MGGAC run on CsNaHgTe2 (I-4m2), (100) surface, 11.9 Å film finished: calculated lowest direct bandgap = 1.263 eV